Calculated properties

1. 4H-carborundum (space group P6_3mc), P substitutional on Si paired with a B substitutional on C, 4H polytype, charge +1, spin 1/2, on the quasi-cubic site of C and the quasi-cubic site of Si, about C1 symmetry, nucleus: Si with 3 C at 1.88 to 1.90 Å and 1 B at 1.95 Å, 1.95 Å from the atom with the most spin: DD-PBE0 on HSE06 geometries spin density integrated over the atom's Voronoi cell 0.002 electrons
2. monoclinic HfO2 (space group P21/c), S on O's site next to interstitial Cu, charge 0, spin 1/2, on the O site with 3 Hf at a mean 2.08 Å, about C1 symmetry, nucleus: Hf with 7 O at 2.08 to 2.28 Å and 1 Cu at 2.65 Å, 2.65 Å from the atom with the most spin: HSE (remark: this charge is never the stable one) spin density integrated over the atom's Voronoi cell 0.170 electrons, spin-up minus spin-down s occupation in the atom's PAW sphere 0.002 electrons, Np↑ − Np↓ in the atom's PAW sphere 0.005 electrons, d-orbital spin population in the atom's PAW sphere 0.144 electrons